Simulation summary

Formula  Symmetry  Functional  Result
NiCo₂Sc₆  Immm, #71  DFT-r2SCAN  states at the Fermi level 0.74 per eV per atom
TiZn4  Imma  DFT-r2SCAN  width of hyperbolic range 0.00 eV; mean interband ε2 from 800 to 2500 nm 33
ZnCs₂Br₄  Pnma, #62  DFT-HSE06  calculated least direct gap 5.16 eV; calculated band gap with spin-orbit coupling 5.04 eV; calculated least direct gap with spin-orbit coupling 5.04 eV
GaCo₄Hf  F-43m, #216  DFT-r2SCAN  volume 12.9 Å³/atom
C₁₁H₁₁Br₂N₂Sb  P2₁/m, #11  r²SCAN+rVV10  formation energy -0.09 eV/atom
C₈H₆Cl₂CuN₂  C2/m, #12  r²SCAN+rVV10  formation energy -0.12 eV/atom
ZnAg₁₁Ca  C2/m, #12  DFT-r2SCAN  mean Bader basin volume (Ca) 15.1 Å³; mean Bader basin volume (Ag) 19.3 Å³; mean Bader basin volume (Zn) 14.2 Å³
KScSe₂O₈  C2/m, #12  DFT-r2SCAN  quadrupole coupling size (Sc) 6.93 MHz; highest NQR line (Sc) 1.42 MHz; field gradient Vzz (Se) -6.13 ×10²¹ V/m²; field gradient's asymmetry (Se) 0.25
alpha-Cu₇PSe₆  -  DFT-r2SCAN  formation energy -0.13 eV/atom
W3Te4Se2  P-6m2  DFT-HSE06  calculated least direct gap 0.71 eV; calculated band gap with spin-orbit coupling 0.36 eV; calculated least direct gap with spin-orbit coupling 0.36 eV
La2Pt3Zn2  Cmcm  DFT-r2SCAN  colour CIELAB (L*) 75; colour CIELAB (a*) 7; colour CIELAB (b*) 0.00; colour CIELAB (C*) 7
Ga₅PtIr₄  P4/mmm, #123  DFT-r2SCAN  permittivity at 633 nm (ε1) -1.9; permittivity at 633 nm (ε2) 13